First-principles data

PBEsol on HSE06 geometries gives a pair made of substitutional C on the Al site and substitutional Ga on the Al site in alpha-aluminum(III) oxide (charge +3, spin 1, about C1 symmetry, nucleus: O with 3 Al at 1.88 to 2.02 Å, with the most spin) an a<sub>iso</sub>(¹⁷O) of -13.3 MHz, a ¹⁷O anisotropic hfi parameter (A∥ − a)/2 of -42.4 MHz, an e²qQ/h for ¹⁷O of -7.54 MHz and a Voronoi atomic spin population ρ of 0.575 electrons.
r2SCAN predicts that an O atom (bonded to 1 In and 2 Ga; 2.83 Å from the defect) at an O vacancy (charge +2; the missing O was bonded to 1 In, 2 Ga and 1 Zn; nearest metals Ga at 1.9 Å, Zn at 2.2 Å, In at 2.3 Å, Ga at 2.4 Å and Ga at 3.5 Å) in amorphous In-Ga-Zn-O (In:Ga:Zn = 1:4:1) (remark: such values missed their lab check; a learned potential made the glass; includes a lasting rearrangement of the glass) has a C_Q (e²qQ/h) of ¹⁷O of 5.54 MHz and an asymmetry parameter η of the electric field gradient tensor of 0.52.
r²SCAN with HSE06 band edges predicts that interstitial Ar in cubic lanthanum sesquioxide (remark: the carriers may be the host's own; a lower state may be missing; a charge may not be stable; the guest may have taken a host atom's site; a further charge may be stable) has a maximum stable charge state of 2 e.
PBEsol ΔSCF on r²SCAN+rVV10 geometries gives a surface O atom (bonded to 2 Hf, and to Zr of the adsorbate; 0.1 Å below the adsorbate-free surface's top heavy atom) beside reacted Zr(NMe2)4 (turned into C8H26N4Zr (with H2 from the slab, on O)) on hydroxylated m-HfO<sub>2</sub>(001) slab with 7.6 bridge-bonded OH per nm² of surface (0.95 nm⁻² coverage) (remark: its lab check passed, but had no case like this; other products may be lower) an O 1s binding energy (referenced to the vacuum level of the adsorbate-free surface, calibrated to one measured line) of 535.46 eV and an O 1s chemical shift referenced to the substrate's own O 1s line of 0.05 eV.
rev-vdW-DF2 gives gaseous Fe(C8H13SeSi)(C5H5) (C8H13SeSi has SMILES C[Si](C)(C)[Se]c1ccc[cH-]1) (from the crystal with space group Pnma, 4 formula units per primitive cell) a molecular dipole moment of 1.58 D, a smallest harmonic vibrational wavenumber ν̃_min of 18 cm⁻¹ and an average Fe–C bond length of 2.032 angstrom.
RPBE//rev-vdW-DF2 predicts that adsorbed CH<sub>3</sub>CHOH on Ir(111) (cyclopentadienyl precoverage 1.9 nm⁻²) (simulation cell of 1.61 nm² in the surface plane) (remark: the same calculation in rev-vdW-DF2 missed its lab check on clean surfaces; the layer has a lower arrangement that the search missed; the clean surface's cell may differ in width) has a change in adsorbate binding energy from the clean surface (positive = weakened, negative = strengthened) of 0.29 eV.
LAK ΔSCF on r²SCAN geometries gives a Si atom (bonded to 3 O at 1.65 to 1.67 Å and 1 N at 1.65 Å; bonded to the added N; 5.4 Å into the amorphous SiO2 from the electrode's outer plane) at N on O's site (4.4 Å into the amorphous SiO2 from the electrode's outer plane) in a stack of amorphous SiO<sub>2</sub> sandwiched between Ru(0001) electrodes with 1.1 additional O atoms/nm² (remark: atoms' shifts narrowly missed their lab check; one small model of the interface; the oxide's binding energies are probably too high) a Si 2p core-electron binding energy (CEBE) from the Fermi level, with one-line calibration to experiment of 101.38 eV.
HSE06 on r²SCAN geometries predicts that an O atom (bonded to 2 In and 1 Ga; 2.21 Å from the defect) at an O vacancy (charge +2; the missing O was bonded to 1 In and 2 Ga; nearest metals Ga at 2.3 Å, Ga at 2.4 Å, In at 2.6 Å, Zn at 2.8 Å and Ga at 3.1 Å) in amorphous In-Ga-Zn-O (In:Ga:Zn = 2:3:1) (remark: such values missed their lab check; a learned potential made the glass; includes a lasting rearrangement of the glass) has a C_Q (e²qQ/h) of ¹⁷O of 4.73 MHz.
r2SCAN predicts that an O atom (bonded to 4 In; 1.97 Å from the defect) at an O vacancy holding one H (charge +1; as H on metal; the missing O was bonded to 3 In and 1 Zn; nearest metals In at 1.8 Å, In at 2.0 Å, Zn at 2.2 Å, In at 2.4 Å and In at 3.4 Å) in amorphous indium zinc oxide with an atomic In:Zn ratio of 5:1 (remark: not checked against measurements; a learned potential made the glass; includes a lasting rearrangement of the glass; without the cell's charged background, about 0.2 eV higher per unit of positive charge; with the core hole its sign may differ) has an initial-state ΔBE(O 1s) vs. the O mean in the defect-free film of -0.27 eV and an O 1s binding energy shift in the initial-state approximation, relative to the same atom without the defect of -0.03 eV.
PBEsol gives a Pd monomer at a close-packed step on Pt(100) (remark: the same calculation in r2SCAN+rVV10 missed its lab check on barriers) an energy barrier for adatom hops across the upper terrace of 0.914 eV, an edge-diffusion activation barrier at the lower step edge (hop mechanism) of 0.587 eV, a hopping barrier for interlayer transport down the step, measured from the upper-edge site of 1.101 eV, a step-edge (Ehrlich–Schwoebel) barrier for interlayer hopping, descent saddle minus terrace saddle of 0.158 eV, a step-descent barrier by exchange, from the upper step edge of 1.288 eV and an ES barrier for descent by exchange, E<sub>saddle</sub>(step) − E<sub>saddle</sub>(terrace) of 0.345 eV.
r2SCAN predicts that a Ga atom (bonded to 5 O; 3.27 Å from the defect) at an O vacancy holding two H (charge 0; as two H on metals; the missing O was bonded to 3 Ga; nearest metals Ga at 1.9 Å, Ga at 2.2 Å, Ga at 2.6 Å, Ga at 2.7 Å and Ga at 2.9 Å) in amorphous Ga<sub>2</sub>O<sub>3</sub> (remark: such values missed their lab check; a learned potential made the glass) has a gallium-71 quadrupolar coupling C_Q of 11.7 MHz and an asymmetry parameter η of the electric field gradient tensor of 0.51.
r²SCAN+rVV10 predicts that a surface Pd atom (bonded to H and 9 Pd, and to Si of the adsorbate; 0.1 Å above the adsorbate-free surface's top heavy atom) beside reacted SiH2I2 (split into SiH (on Pd), H (on Pd) and 2 × I (on Pd)) on bare Pd(111) (coverage 0.95 per nm²) (remark: other products may be lower) has a Pd–H bond length of 1.84 angstrom, a shortest Pd-Pd bond distance of 2.73 angstrom, a longest Pd–Pd bond of 2.85 angstrom and a r(Pd_surf–Si_ads) of 2.25 angstrom.
binary-encounter-Bethe (BEB) theory on G0W0 levels//ωB97X-D3(BJ) gives gaseous Mo(O2CH)3 (name: tris(formato)molybdenum) (remark: not checked against measurements) a total electron ionization cross section at 10 eV of 0.148 Å², a total electron ionization cross section at 12 eV of 0.500 Å², a total electron ionization cross section at 15 eV of 2.17 Å², a total electron ionization cross section at 20 eV of 5.74 Å², a total electron ionization cross section at 30 eV of 11.8 Å² and a total electron ionization cross section at 50 eV of 17.6 Å².
rev-vdW-DF2 predicts that the reaction CCC* → C2* + C* on Al/Cu-terminated η2-CuAl(001) (axes b < c < a) has a C–C distance at the transition state (breaking bond) of 1.97 angstrom, a transition-state imaginary-mode wavenumber with immobile slab atoms, sign dropped of 325 cm⁻¹, a Bader charge on the adsorbate in the transition state (net) of -3.53 e and a zero-point energy correction to the forward activation energy of -0.07 eV.
r²SCAN+rVV10 gives the reaction Ge-Se + HCl → Ge-Cl + H-Se of one molecule with one Ge-Se bond in a-GeSe (at one 2.48 Å bond picked for a low product, with the attacked Ge bonded to 2 Se and 2 Ge, and the leaving Se to 2 Ge at an angle of 86° to the bond) (remark: this method missed its lab check on reaction energies; a learned potential made the glass; other bonds change too; the molecule splits at another bond first) an overall reaction energy from the free gas molecule and guest-free glass to the product (negative if downhill) of -0.15 eV.
rev-vdW-DF2 predicts that the SiH<sub>3</sub>SiHSiH<sub>3</sub>–H bond-breaking step Si<sub>3</sub>H<sub>8</sub>* → SiH<sub>3</sub>SiHSiH<sub>3</sub>* + H* on Si-terminated NbSi<sub>2</sub>(10-12) with 7.8 CH<sub>3</sub> nm⁻² preadsorbed (simulation cell of 1.53 nm² in the surface plane) (remark: this method missed its lab check on clean surfaces' barriers; the barrier may be too high, as the path starts above the reactants' lowest state; the surface itself rearranges; the layer rearranges into a higher form than its reference, and a lower one may exist; may include a further rebuilding of the surface) has an apparent activation energy relative to the gas-phase reactant of 1.03 eV.
r2SCAN gives polar orthorhombic (Pca21) Hf0.75Zr0.25O2 with Gd on 6.25% of the cation sites and compensating vacancies on 1.56% of the O sites (stress-free, one quasi-random Hf23Zr7Gd2O63 cell, uniform polarization reversal with oxygen crossing the cation planes, through Pbcm) (remark: not checked against measurements) a ferroelectric switching barrier of 162.6 meV per formula unit, a relative energy of the reversed state (initial state = 0, dopants not redistributed) of 3.0 meV per formula unit and a spontaneous polarization P<sub>s</sub> (half the switched charge along c) of 67.7 μC/cm².
PBEsol predicts that zb-Zn<sub>0.67</sub>Mg<sub>0.33</sub>O:Ce with Ce on 2.08% of cation sites and compensating cation vacancies on 2.08% (fully relaxed, single Zn<sub>30</sub>Mg<sub>16</sub>CeO<sub>48</sub> SQS) (remark: not checked against measurements) has a cell parameter a of 4.557 angstrom.
optB88-vdW//rev-vdW-DF2 predicts that the reaction SiH3CH3* → SiH2CH3* + H* on Ni-terminated δ-Ni2Si(100) (axes b < a < c) precovered with 7.6 CH3 per nm² (1.05 nm² cell) (remark: the same calculation in rev-vdW-DF2 missed its lab check on clean surfaces' barriers; the layer rearranges into a higher form than its reference, and a lower one may exist; the search may have missed a lower arrangement of the layer; getting through the layer probably has a higher barrier; it binds differently on the clean surface) has a ΔE<sub>TS</sub> relative to the clean surface (gas-phase reference for both) of 1.80 eV.
r²SCAN+rVV10 predicts that zinc blende Al<sub>0.67</sub>Sc<sub>0.33</sub>N co-doped with 2.08% Zn and 2.08% Si on the cation sites (fully relaxed, single Al<sub>30</sub>Sc<sub>16</sub>SiZnN<sub>48</sub> SQS) (remark: not checked against measurements) has a total energy relative to the wurtzite structure of 100.2 meV per formula unit.
LAK on r²SCAN geometries predicts that an O atom (bonded to 1 In and 2 Ga; 3.49 Å from the defect) at two interstitial H from a split H2 (charge 0; as one H on metal and a hydroxyl; the metals nearest to either H are Zn at 1.6 Å, Zn at 2.5 Å, In at 2.6 Å, In at 2.6 Å and In at 2.8 Å) in amorphous In-Ga-Zn-O (In:Ga:Zn = 1:1:2) (remark: such values missed their lab check; a learned potential made the glass) has a C_Q (e²qQ/h) of ¹⁷O of 5.97 MHz.
r2SCAN predicts that vacancy-mediated Nb diffusion in cubic RuAl (ruthenium monoaluminide) [Pm-3m] (initial configuration Nb on Ru site plus V(Ru), ground-state pair has Nb shifted to the Al site) (remark: not checked against measurements; an upper bound; activation energies built on it missed their lab check) has a migration barrier in all three dimensions of 2.75 eV and a highest transition-state energy among the impurity hops, referenced to the ground-state impurity–vacancy complex of 2.01 eV.
r²SCAN with a full core hole predicts that an O atom (neighbours In at 2.09 Å (which has 5 O), In at 2.17 Å (6 O), In at 2.28 Å (6 O), In at 2.42 Å (6 O)) in amorphous In-Ga-Zn-O (In:Ga:Zn = 3:2:1) (sample 1, generated by quenching, no defect introduced, smeared by 1 eV, energy axis anchored to the peak position measured for ZnO) (remark: such values missed their lab check; a learned potential made the glass) has an O K-edge onset energy (σ = 0.25 Mb) of 531.19 eV, an O K-edge XAS centroid (528–548 eV) of 538.28 eV, an energy position of peak 1 of 3 in the O K-edge X-ray absorption near-edge structure of 532.8 eV, a position of the 2nd of 3 oxygen K-edge absorption peaks of 539.8 eV and an O K-edge absorption peak energy (3rd of 3 peaks) of 547.4 eV.
r²SCAN on r²SCAN+rVV10 geometries gives a C atom (in C6H10; bonded to 3 H and C; one of 2 alike) of reacted 3-hexyne (turned into C7H13 (with CH3 from the slab, on Si)) on amorphous SiO<sub>2</sub> terminated with 2.1 OSiMe3 and 2.1 OH per nm² (0.69 nm⁻² coverage) (remark: one small patch, and a learned potential made the glass; the surface is metastable, as it has a lower form; other products may be lower) a Bader atomic charge q(C) in the electronic ground state of 0.11 e, a Q<sub>Bader</sub> of C (final state, incl. core-hole charge) of -1.07 e, a core-hole-induced increase in the adsorbate's Bader electron count (overestimates CT) of 0.16 and a difference between the highest and lowest initial-state C 1s shifts of like atoms of 0.06 eV.